Simulation summary

We ran PBE0-D3(BJ) on the gas-phase reaction Mo(CO)5(PF3) → Mo(CO)4(PF3) + CO (remark: this method missed its lab check) and found that its molar reaction entropy Δ_rS_m at 298 K and 1 bar is 159 J/(mol K). We ran ωB97X-D3(BJ) on gas-phase Cu(Me-amd) + Cl -> Cu(CH3NC(CH3)NCH2) + HCl (Me-amd: N,N'-dimethylacetamidinate) and found that its reaction entropy change ΔS at 298 K and a pressure of 1 bar is 11.9 J/(mol K) and its ΔZPE of reaction is -13.8 kJ/mol. When the homogeneous gas-phase protolytic reaction between IrClF5 and HCl producing IrCl2F4 and HF is calculated with ωB97X-D3(BJ), the reaction entropy change ΔS at 298 K and a pressure of 1 bar is 5.0 J/(mol K) and the ΔZPE of reaction is 3.3 kJ/mol.